1. N_O near the a-Al₂O₃/a-InGaZn₄O₇ interface, at a depth of 2.2 Å in amorphous InGaZn₄O₇ from interface 1: TASK (remark: one site in one model; the same calculation in HSE06 missed its lab check) E_t − E_v (0/-1), a-InGaZn₄O₇ 1.10 eV